DFT results

| crystal | symmetry | theory | Cd 4d orbital occupancy per atom | cadmium 4d band centre (filled states only, valence band top at zero) [eV] | P 3p orbital occupancy per atom | phosphorus 3p band centre (filled states only, valence band top at zero) [eV] | O 2p orbital occupancy per atom | oxygen 2p band centre (filled states only, valence band top at zero) [eV] |
|---|---|---|---|---|---|---|---|---|
| Cd<sub>2</sub>P<sub>6</sub>O<sub>17</sub> | P2<sub>1</sub>/c | r²SCAN | 10 | -5.21 | 1.1 | -5.90 | 5.0 | -2.99 |